First-principles data

crystal & system & functional & remark & Fermi-referenced Mo 3d5/2 XPS binding energy calibrated to a single measured peak [eV] & Mo 3d5/2 CLS relative to the substrate component [eV] \\
\hline
Mo(110) slab with a p(2×1) array of O adatoms in threefold-coordinated hollows (½ monolayer) & surface Mo atom (bonded to O and 10 Mo, and to O and Mo of the adsorbate; 1.3 Å below the adsorbate-free surface's top heavy atom) beside intact adsorbed MoO2Cl2, 0.89 nm⁻² coverage & RPBE ΔSCF on r2SCAN+rVV10 geometries & its lab check passed, but had no case like this; partly dissociated, with a bond stretched by over 18% & 227.92 & 0.02 \\